Calculated properties

At the r²SCAN level, Cu diffusion in the Σ9 symmetric tilt grain boundary of fcc Al with (221) boundary plane and [1-10] tilt axis (remark: this method missed its lab check) shows a segregation energy from its most stable site in bulk Al (negative if bound) of -0.35 eV.